Computed values

## tetragonal ThPtBe [P4/nmm]
r2SCAN meta-GGA results
mass per unit volume: 12.78 g/cm3
E_coh: 5.92 eV per atom
density of states at the Fermi level: 0.776 per eV per atom

## monoclinic Ba2Cu2ZrS5 [C2/m]
r2SCAN+rVV10 results
heat of formation: -1.70 eV per atom

## monoclinic Zr2HS3Br3 [Cm]
HSE06 hybrid DFT results
calculated bandgap energy: 2.03 eV

## tetragonal potassium tetraperoxoniobate [I-42m]
r2SCAN meta-GGA results
mass per unit volume: 3.12 g/cm3
energy above the convex hull of competing phases: 95 meV per atom
E_coh: 4.18 eV per atom

## tetragonal ZnGa2GeN4 [P-42m], temperature: 300, carriers: holes, doping: 19
r2SCAN meta-GGA results
second-best-axis μp at 300 K computed with AMSET: 105 cm²/(V s)
fraction of hole scattering due to polar phonons in the pure crystal at 300 K: 89 %
hole mobility at p = 10¹⁹ cm⁻³ and 300 K (AMSET): 55 cm²/(V s)
AMSET electrical conductivity at 300 K for a hole concentration of 10¹⁹ cm⁻³: 87 S/cm
maximum p-type thermoelectric figure of merit at 300 K (assumed κL): 0.22
valence-band deformation potential: 1.4 eV

## hexagonal Yb2Sn [P6_3/mmc]
PBEsol, quasi-harmonic to first order results
PBEsol coefficient of linear thermal expansion (CLTE) at 300 K, averaged over the three axes: 17.7 ppm/K
PBEsol Grüneisen parameter γ at 300 K: 1.52
isochoric thermal pressure coefficient at 300 K calculated with the PBEsol functional: 2.37 MPa/K

## hexagonal YPd2Cd3 [P6/mmm]
DFT (PBE) results
atomic volume: 21.1 Å³/atom

## tetragonal ScOs2Si2 [I4/mmm]
PBEsol with the coupling to phonons results
Sommerfeld constant γ: 9.09 mJ/(mol K²)

## orthorhombic KBaNbO4 [Aem2]
HSE06 hybrid DFT results
atomic volume: 15.7 Å³/atom

## LuGaF6 [R-3]
r2SCAN meta-GGA results
mass per unit volume: 5.14 g/cm3
energy above the convex hull of competing phases: 27 meV per atom
E_coh: 5.18 eV per atom

## trigonal ZnSc2Te5 [P3m1], wavelength: 1550, thickness: 10
DFT (PBEsol) results
b*: 12
chroma: 12
integrated solar absorptance A_sol of an optically flat surface: 58 %
visible light transmission (VLT) at 10 nm film thickness: 46 %
width of the spectral range with hyperbolic behavior: 0.00 eV
reflectance difference between polarizations at 1550 nm: 13 points

## monoclinic K3GaO3 [C2/m]
r2SCAN meta-GGA results
εs: 8.2

## monoclinic NbSe2Cl2 [C2/m]
G₀W₀@r2SCAN (with r2SCAN's spin-orbit coupling added) results
calculated Eg^dir (G0W0+SOC): 1.90 eV
calculated energy difference between the lowest direct and fundamental quasiparticle gaps (G₀W₀ including spin–orbit coupling): 0.07 eV

## trigonal CuTiSe2 [P3m1]
r2SCAN meta-GGA results
mass per unit volume: 5.69 g/cm3
energy above the convex hull of competing phases: 136 meV per atom
E_coh: 4.25 eV per atom
density of states at the Fermi level: 0.11 per eV per atom

## monoclinic Ra2TiO4 [P2_1/c]
r2SCAN meta-GGA results
atomic volume: 19.0 Å³/atom

## Zn2NI [Pnma]
r2SCAN meta-GGA results
magnetic moment per atom: 0.00 μB/atom